According to PBEsol on r2SCAN geometries, the I2 stacking fault on (0001) in a random wurtzite Al0.917Sc0.083N alloy (segregation not included) (remark: the same calculation in r2SCAN missed its lab check) has a specific fault energy of 256 mJ/m². According to RPBE on r2SCAN geometries, the three-layer (111) twin lamella in aluminum (Al) [Fm-3m] (for the two interfaces together) (remark: not checked against measurements) has a planar fault energy of 105 mJ/m². According to LDA on r2SCAN geometries, the (10-10) IDB* in indium nitride (InN) [P63mc] (remark: not checked against measurements) has a planar fault energy of 228 mJ/m². At the DFT-r2SCAN level, the coherent (111) twin boundary in Cu3Au [Pm-3m] (normal strain of +3% across the plane (positive = tensile), σ⊥ held at the resulting value and its work included) (remark: not checked against measurements) shows a planar fault energy of 20.5 mJ/m².